Crystal & Case & Theory & Remark & Core-level Hf 4f7/2 binding-energy shift (relative to the substrate's own line) [eV] \\
\hline
amorphous HfO2 with 6.7 OH per nm² & Hf atom (in C12H33HfN4; bonded to 4 N, and to 2 O of the surface) of reacted Hf(NEtMe)4 (turned into C12H33HfN4 (with H from the slab, on O)), coverage 0.42 per nm² & HSE06 ΔSCF on r2SCAN+rVV10 geometries & its lab check passed, but had no case like this; one small patch, and a learned potential made the glass; other products may be lower; less sure for a transition metal in a compound & -0.78 \\